Computed values

crystal & space group & case & functional & result \\
\hline
hexagonal zirconium diboride & P6/mmm & vacancy-mediated chromium diffusion, on Zr's site, paired with a vacancy of Zr & RPBE on r2SCAN geometries & magnetic moment of Cr at the transition state 1.53 μB \\
cubic ScAl & Pm-3m & vacancy-mediated chromium diffusion, on Al's site, paired with a vacancy of Al & optB86b-vdW on r2SCAN geometries & magnetic moment of Cr in the lowest-energy state 2.00 μB \\
hexagonal molybdenum phosphide & P-6m2 & vacancy-mediated chromium diffusion, on Mo's site, paired with a vacancy of Mo & optB86b-vdW on r2SCAN geometries & magnetic moment of Cr in the lowest-energy state 0 μB \\
cubic cobalt disilicide & Fm-3m & interstitial chromium ($\mathrm{Cr_{i}}$) & RPBE on r2SCAN geometries & atomic magnetic moment of chromium 1.49 μB \\
cubic zirconium monocarbide & Fm-3m & vacancy-mediated chromium diffusion, on Zr's site, paired with a vacancy of Zr & PBEsol on r2SCAN geometries & magnetic moment of Cr at the transition state 0.9 μB \\